First-principles data

| crystal | symmetry | theory | electrons per atom (filled shells, Ti 3d) | band centre from the Fermi level (filled shells, Ti 3d) [eV] | electrons per atom (filled shells, Ta 5d) | electrons per atom (filled shells, Se 4p) | band centre from the Fermi level (filled shells, Se 4p) [eV] |
|---|---|---|---|---|---|---|---|
| monoclinic TaTiSe₄ | P2/m | r²SCAN+rVV10 | 2.7 | -3.01 | 3.8 | 4.4 | -3.49 |